DFT-PBEsol predicts that Al<sub>2</sub>GaInO<sub>6</sub> [R-3, no. 148] has a computed band gap of 3.12 eV.

DD-r2SCANH predicts that Na<sub>3</sub>H<sub>2</sub>F [I4/mmm, no. 139] has a computed band gap of 7.21 eV.

DFT (LDA) gives V<sub>3</sub>MnP<sub>2</sub> [I4mm, no. 107] a computed band gap of 0.00 eV.

DFT-HSE06 predicts that CaAg2S2 [I41/amd] has a computed band gap of 2.74 eV.

DFT-HSE06 gives TiBaP<sub>2</sub> [C2/m, no. 12] a computed band gap of 0.00 eV.

DFT (LDA) predicts that AlCo<sub>2</sub>Si [P4/mmm, no. 123] has a computed band gap of 0.00 eV.

DSH gives Be<sub>2</sub>C<sub>3</sub> [Pnnm, no. 58] (+3.6% uniaxial strain parallel to [010]) a computed band gap of 1.89 eV.

r2SCAN+D3(BJ) gives Zn<sub>2</sub>LiNaI<sub>6</sub> [Cm, no. 8] a computed band gap of 3.04 eV.

HSEsol predicts that MoPt3Zn2 [P4/mmm] has a computed band gap of 0.00 eV.

TM gives GaAuHf [F-43m, no. 216] (biaxially strained by +3% in the (001) plane) a computed band gap of 0.22 eV.

HISS+SOC gives Ti<sub>2</sub>ZrHf<sub>3</sub>N<sub>6</sub> [P4/mmm, no. 123] a computed band gap of 0.00 eV.

DFT-HSE06 predicts that Zr<sub>4</sub>Ge<sub>2</sub>CN [P-3m1, no. 164] has a computed band gap of 0.00 eV.